Calculated properties

orthorhombic Al1 Ga1 In1 N4 Sc1 (Imma)
functional: r²SCAN
remark: doubtful: it includes the strain energy of another functional's geometry
ScInAl2N4–ScInGa2N4 mixing energy (Imma endmembers as reference): 1.838 meV atom⁻¹